Computed values

formula; case; functional; remark; molecular adsorption energy (negative if bound) [eV]
amorphous SiO2 surface with an OH density of 4.1 nm⁻²; isopropanol adsorbed, 1.45 nm² periodic slab model; HSE06-D3(BJ)//r²SCAN+rVV10; "not checked against measurements; one patch of a glass that a learned potential made; the slab has a lower form"; -1.11